LAK on r²SCAN geometries predicts that an O atom (bonded to 4 In; 2.79 Å from the defect) at interstitial H (charge -1; as H on metal; nearest metals Zn at 1.8 Å, In at 1.8 Å, In at 2.6 Å, In at 3.2 Å and Ga at 3.3 Å) in amorphous InGaZnO4 (remark: such values missed their lab check; a learned potential made the glass; usually not the lowest form at this charge; includes a lasting rearrangement of the glass) has a ¹⁷O QCC (C_Q) of 2.79 MHz.